tetragonal Bi3Se3O2 (space group No. 139), pressure: 2 GPa | r2SCAN+D3(BJ) | volume 21.9 Å³/atom
tetragonal W5TaNi2 (space group No. 115) | EAM (force field) | bulk modulus B0 230 GPa
rhombohedral Hg2Cd3S4Te (space group No. 160) | SevenNet-0 (machine-learned potential) | volume 28.3 Å³/atom
trigonal MgZn5Se2Te4 (space group No. 156), -2.4% isotropic strain within the (0001) plane | HSE06 hybrid DFT | theoretical energy band gap 1.57 eV